{"compound": "monoclinic cobalt platinum nickel silicide (CoPtNi6Si8)", "space_group": "#6", "system": "at a pressure of 2.5 GPa", "method": "DFT-PBEsol", "density of states within about 0.4 eV of the Fermi level [states/eV per atom]": 0.274}